{"compound": "SiO2(101) (α-cristobalite, 4.9 single silanols/nm²)", "system": "band of the Si-O stretch of OH bonded to Si (mixed with the motion of the slab's own bonds; bend of OH bonded to Si; 5 modes per cell) at the reacting site before the step O-Ru(C5H5)(CO)2* + H2O → O-Ru(OH)(CO)2* + CpH (earlier: RuCpEt(CO)2 binds at O-H and loses Et as C2H6), 1.6 nm² cell", "method": "r²SCAN+rVV10", "remark": "not checked against measurements", "IR intensity per cell with the field normal to the surface [km/mol]": 200}